Simulation summary

PbGe3Si4C4Sn4 [C2] / PBEsol (remark: doubtful: it relaxed to a cell whose proportions differ from the given one's by over 8%) / formation enthalpy 0.43 eV per atom
BaAgSi [P2_13] / PET-MAD-S 1.6 (machine-learned potential) / formation enthalpy -0.38 eV per atom
VSn2Se6 [R-3], sheet, 1 layer / rev-vdW-DF2 / formation enthalpy -0.32 eV per atom
RhCo [P4/mmm] / BEEF-vdW / formation enthalpy 0.07 eV per atom
Sr3Ca4Zn [P4/mmm] / r2SCAN / formation enthalpy -0.03 eV per atom
GaAl3BAs5 [R3m] / HSE06 / formation enthalpy -0.35 eV per atom
Sr2Bi3 [Immm] / PBEsol / formation enthalpy -0.74 eV per atom
BaSn2O3 [Pca2_1] / PBEsol+D3(BJ) (remark: doubtful: it includes the strain energy of another functional's geometry) / formation enthalpy -1.99 eV per atom
Mg2ZnO3 [P4/nmm] / r2SCAN / formation enthalpy -2.55 eV per atom
zinc orthovanadate [Cmce] / BEEF-vdW (remark: doubtful: it includes the strain energy of another functional's geometry) / formation enthalpy -1.95 eV per atom
In4PAsBiSb [Pm] / PET-OMAD-S (machine-learned potential) / formation enthalpy -0.06 eV per atom
SrPtZn [Pnma] / OFR2 (remark: doubtful: it includes the strain energy of another functional's geometry) / formation enthalpy -0.71 eV per atom
Mn2TiS4 [C2/m] / r2SCAN (remark: doubtful) / formation enthalpy -1.24 eV per atom
Rb2Ni3S4 [Fmmm] / WC (remark: doubtful: it includes the strain energy of another functional's geometry) / formation enthalpy -0.79 eV per atom
Mg4ScZn5 [P4/mmm] / GAM (remark: doubtful: it includes the strain energy of another functional's geometry) / formation enthalpy -0.05 eV per atom
molybdenum sesquisulfide [P2_1/m] / PBEsol / formation enthalpy -0.82 eV per atom; vs lab value: formation enthalpy -406.87 kJ/mol, or -0.84338 eV/atom (298 K)
Na2AgBi3ZrS8 [C2/m] / HSE06 / formation enthalpy -0.83 eV per atom
Ba4Ta2O9 [P6_3/m] / rMS-RPBEl (remark: doubtful: it includes the strain energy of another functional's geometry) / formation enthalpy -2.84 eV per atom
Fe13Ir3 [P4/mmm] / r2SCAN / formation enthalpy -0.13 eV per atom
Co5Ni3B4 [Amm2] / optPBE-vdW (remark: doubtful: it includes the strain energy of another functional's geometry) / formation enthalpy -0.19 eV per atom
Ba2VSe3S [P2_1] / PBEsol / formation enthalpy -1.51 eV per atom
Ga2Al3P3Sb2 [Imm2] / r2SCAN / formation enthalpy -0.43 eV per atom
NiPd3Au2Zn2 [Fmmm] / r2SCAN / formation enthalpy -0.27 eV per atom
NbTe3 [P21/m] / SevenNet-0 (machine-learned potential) (remark: doubtful: it includes the strain energy of another functional's geometry) / formation enthalpy -0.36 eV per atom
Ti3Fe [Pm-3n] / MACE-MPA-0 (machine-learned potential) / formation enthalpy -0.10 eV per atom
TlAsTe2 [R3m] / optB88-vdW (remark: doubtful: it includes the strain energy of another functional's geometry) / formation enthalpy -0.10 eV per atom
ScAsSe [Pnma] / PET-OMAD-S (machine-learned potential) / formation enthalpy -1.29 eV per atom
MgAg2GeS4 [I-4] / vdW-DF3-opt2 (remark: doubtful: it includes the strain energy of another functional's geometry) / formation enthalpy -0.62 eV per atom
La3In3Sc2O12 [R3] / SevenNet-l3i5 (machine-learned potential) / formation enthalpy -2.72 eV per atom
BaAlP2O8 [P-3m1] / MS-PBEl (remark: doubtful: it includes the strain energy of another functional's geometry) / formation enthalpy -2.53 eV per atom
Nb2VO6 [C2/m] / r2SCAN / formation enthalpy -2.80 eV per atom
ordered Mg0.2Cd0.8O [I4/m] / PBEsol / formation enthalpy -1.37 eV per atom